Computed values

1. m-ZrO₂, Fe atom occupying a Zr lattice site, charge 0, spin 2, about C1 symmetry, nucleus: Zr with 7 O at 2.04 to 2.27 Å, 3.15 Å from the atom with the most spin: DD-PBE0 on HSE06 geometries (remark: hardly checked against measurements for such a metal; the ground state is unsure; the isotropic part lacks core polarization) axial hyperfine parameter b of ⁹¹Zr (defined by A∥ = a + 2b) -0.67 MHz
2. HfZrO4 in Pc, vacancy of Zr, polar orthorhombic phase, Hf and Zr in alternate (001) planes, charge -1, spin 1/2, about C1 symmetry, nucleus: Zr with 7 O at 2.09 to 2.32 Å, 2.98 Å from the atom with the most spin: HSE06 (remark: the state is in doubt; the isotropic part lacks core polarization) axial hyperfine parameter b of ⁹¹Zr (defined by A∥ = a + 2b) -4.13 MHz